{"compound": "CaPtAs", "space_group": "I4_1md, tetragonal", "method": "DFT-r2SCAN", "avg. Bader vol. (Ca) [Å3]": 13.5, "avg. Bader vol. (Pt) [Å3]": 27.0, "avg. Bader vol. (As) [Å3]": 23.3}
{"compound": "Ti5Nb5Sn6", "space_group": "Amm2, orthorhombic", "method": "DFT-r2SCAN", "avg. Bader vol. (Ti) [Å3]": 12.0, "avg. Bader vol. (Nb) [Å3]": 19.1, "avg. Bader vol. (Sn) [Å3]": 25.1}
{"compound": "SrCuAtO6", "space_group": "P312, trigonal", "method": "r2SCAN+U", "avg. Bader vol. (Sr) [Å3]": 17.8, "avg. Bader vol. (Cu) [Å3]": 7.7, "avg. Bader vol. (At) [Å3]": 11.4, "avg. Bader vol. (O) [Å3]": 15.4}
{"compound": "Fr2AuO2", "space_group": "I4/mmm, tetragonal", "method": "r2SCAN+rVV10", "avg. Bader vol. (Fr) [Å3]": 38.6, "avg. Bader vol. (Au) [Å3]": 30.7, "avg. Bader vol. (O) [Å3]": 16.3}
{"compound": "Ta2WRu5B2", "space_group": "P4/mbm, tetragonal", "method": "DFT-r2SCAN", "avg. Bader vol. (Ta) [Å3]": 13.2, "avg. Bader vol. (W) [Å3]": 14.0, "avg. Bader vol. (Ru) [Å3]": 15.2, "avg. Bader vol. (B) [Å3]": 7.0}
{"compound": "C13H13Cl2CuN3OS", "space_group": "P-1, triclinic", "method": "r2SCAN+rVV10", "avg. Bader vol. (N) [Å3]": 12.7, "avg. Bader vol. (H) [Å3]": 5.7, "avg. Bader vol. (Cu) [Å3]": 11.5, "avg. Bader vol. (C) [Å3]": 9.7, "avg. Bader vol. (O) [Å3]": 14.0, "avg. Bader vol. (S) [Å3]": 26.8}
{"compound": "TlBiMnF6", "space_group": "P-31c, trigonal", "method": "r2SCAN+U", "avg. Bader vol. (Tl) [Å3]": 32.6, "avg. Bader vol. (Bi) [Å3]": 18.5, "avg. Bader vol. (Mn) [Å3]": 10.2, "avg. Bader vol. (F) [Å3]": 17.8}
{"compound": "Ni14SiP", "space_group": "P4/mmm, tetragonal", "method": "DFT-r2SCAN", "avg. Bader vol. (Ni) [Å3]": 10.3, "avg. Bader vol. (Si) [Å3]": 10.8, "avg. Bader vol. (P) [Å3]": 12.7}
{"compound": "Sr2YIn3", "space_group": "Cmmm, orthorhombic", "method": "DFT-r2SCAN", "avg. Bader vol. (Sr) [Å3]": 21.3, "avg. Bader vol. (Y) [Å3]": 19.6, "avg. Bader vol. (In) [Å3]": 40.9}
{"compound": "Pt5AlSb", "space_group": "P4/mmm, tetragonal", "method": "DFT-r2SCAN", "avg. Bader vol. (Pt) [Å3]": 18.9, "avg. Bader vol. (Al) [Å3]": 5.1, "avg. Bader vol. (Sb) [Å3]": 17.0}
{"compound": "PdScTeO6", "space_group": "P4_2nm, tetragonal", "method": "DFT-r2SCAN", "avg. Bader vol. (Pd) [Å3]": 12.5, "avg. Bader vol. (Sc) [Å3]": 8.3, "avg. Bader vol. (Te) [Å3]": 8.7, "avg. Bader vol. (O) [Å3]": 12.6}
{"compound": "CrB2", "space_group": "P6_3/mmc, hexagonal", "method": "DFT-r2SCAN", "avg. Bader vol. (Cr) [Å3]": 8.4, "avg. Bader vol. (B) [Å3]": 7.4}